DFT results

[HSE06 on r²SCAN geometries] In-Ga-O in the amorphous phase (In:Ga at. ratio 1:5), Ga atom (neighbours O at 1.86, 1.87, 1.87 and 1.88 Å; nearest metal Ga at 3.04 Å; 2.17 Å from the defect) at an O vacancy holding one H (charge 0; as H on metal; the missing O was bonded to 3 Ga; nearest metals Ga at 1.7 Å, Ga at 1.9 Å, Ga at 2.2 Å, In at 3.1 Å and Ga at 3.4 Å) (remark: not checked against measurements; a learned potential made the glass; this method's Ga and In couplings were 30 to 70% too small in two measured radicals; the isotropic part lacks core polarization; this form is never the stable one in HSE06): A_iso(⁶⁹Ga) = 28.1 MHz, smallest-magnitude principal value of the ⁶⁹Ga hyperfine tensor = 27.6 MHz, ⁶⁹Ga hyperfine coupling A_yy (intermediate-magnitude principal value) = 28.1 MHz, largest-magnitude principal value of the ⁶⁹Ga hyperfine tensor = 28.6 MHz
[r²SCAN+rVV10] bare Ru(0001), reaction [C6H15O3Si]* + Ru(EtCp)(dmpd) → dmpd* + [C6H15O3Si]Ru(EtCp)* (Ru(EtCp)(dmpd) = (2,4-dimethylpentadienyl)(ethylcyclopentadienyl)ruthenium) at a full inhibitor layer of trimethoxy(propyl)silane (bound by Si(nPr)(OMe)3 → SiC6H15O3* + ½ H2; 1.9 per nm²), 1.57 nm² cell (remark: not checked against measurements; from a constrained structure, not a true saddle): saddle-point energy relative to the isolated reactants = 3.44 eV, ΔE‡ (from the adsorbed state) = 4.21 eV
[DFT-LDA] AlN, layered hexagonal, buckling suppressed by constraint, Yb dopant on 33.3% of cation sites, stress-free, Al32Yb16N48 SQS supercell, one configuration (remark: the same calculation in HSE06 missed its lab check; 4f levels left out): calculated band gap (counting any defect levels) = 1.43 eV
[transition-state theory on optB88-vdW//r²SCAN+rVV10] bare TiN(100) surface, reaction [C5H7O2]* + Hf(NMe2)4 → NMe2* + [C5H7O2]Hf(NMe2)3* (Hf(NMe2)4 = tetrakis(dimethylamido)hafnium) at a full inhibitor layer of acetylacetone (enol) (bound by Hacac → C5H7O2* + ½ H2; 3.4 per nm²), cell footprint 1.78 nm², gas pressure set to 10 Pa (remark: not checked against measurements; from a constrained structure, not a true saddle; with estimated vibrations): log10 of the reaction probability at 250 °C = -39.2
[r2SCAN meta-GGA] V_O defect in the interface region of Si2N2O on Si(001), a-Si2N2O side, 1.8 Å from interface 2, site with 2 Si nearest neighbors (remark: one site in one model; a lower state of another sort isn't counted; the same calculation in HSE06 missed its lab check): thermodynamic transition level ε(+1/0) relative to the Si valence band maximum = 0.35 eV
[DFT (PBEsol)] ferroelectric orthorhombic hafnium(IV) oxide, Li at an interstitial site (Li_i), lowest-energy state along the hop path (remark: not checked against measurements): trace of the relaxation volume tensor for q = +1, E_F at the VBM = 4.4 Å^3, relaxation volume at charge +1, Fermi level at the bottom of the conduction band = 6.2 Å^3
[rev-vdW-DF2] Br in place of one Si atom in the top plane of the Si-terminated hexagonal MoSi2(10-11) surface, optimized geometry has Br off its nominal site (remark: this method missed its lab check on pure metals): formation energy of substitutional Br on the Si site relative to HBr(g) − 1/2 H2(g) and Si(s) = -0.50 eV, E_segr from a like site at 4.5 Å depth to this site (negative if exothermic) = -4.55 eV
[HSE06 hybrid DFT] Si(001)/Si4O5N2 interface, Si dangling bond (backed by three Si, a model of the Pb1 centre) near the interface, 1.0 Å into the Si from interface 2, total charge -1, reaction: Si-H + H in a bond of the channel → bare Si + H2 (remark: one path at one site in one model; the bonds that change differ from those named; this method missed its lab check): energy of the initial state relative to the neutral dangling bond alone, H2 in the gas and an electron at the conduction edge of Si = -0.43 eV, energy of the transition state relative to the neutral dangling bond alone, H2 in the gas and an electron at the conduction edge of Si = 0.98 eV, energy of the final state relative to the neutral dangling bond alone, H2 in the gas and an electron at the conduction edge of Si = 0.47 eV